When the recoil ejection of HfS from the surface of reconstructed m-HfO$_{2}$(001) (initially bare) with 8.5 O→S substitutions per nm² (outward-normal kick to the whole HfS group incl. shared ligands, 2 Hf-O, 3 Hf-S and 1 S-Hf bonds to the surface, Hf 1.38 Å below the highest atom, 1.06 nm² cell, 0 K) is calculated with DFT-r2SCAN, the avg. Bader charge (bonded Hf neighbors, pre-kick) is 2.38 e, the avg. Bader charge (bonded O neighbors, pre-kick) is -1.33 e and the avg. Bader charge (bonded S neighbors, pre-kick) is -1.10 e.